DFT results

Within GGA-PBEsol, monoclinic Sn₃Si₂C₃ (space group Pm) (on the lattice of Ge3Si2C3) is found to have a nearest-neighbor distance averaged over all atoms of 1.820 Å and a mean radius of the first coordination shell around the tin site of 2.081 Å.